| compound | space group | theory | result |
|---|---|---|---|
| Ce2H2BrCl3 | P3m1, No. 156 | r2SCAN+rVV10 | average Ce Bader charge 1.95 e; average H Bader charge -0.58 e; average Br Bader charge -0.64 e; average Cl Bader charge -0.70 e |
| Hf5Ga2C3 | R-3m, No. 166 | DFT (r2SCAN) | bulk modulus 161 GPa |